Computed values

Q: What does r²SCAN+rVV10 give for the reaction C4H10O3P* + H2O → BuPO3H2 + OH* at a full inhibitor layer of butylphosphonic acid (bound by BuPO3H2 + OH* → PC4H10O3* + H2O; 4.5 per nm²) on hydroxylated m-ZrO2(-111) slab carrying 4.5 bridging OH per nm² (1.33 nm² surface unit cell) (remark: other bonds change too; the reference surface relaxed to a lower form)?
A: The O–Zr bond length of the newly formed bond in the product is 2.28 Å.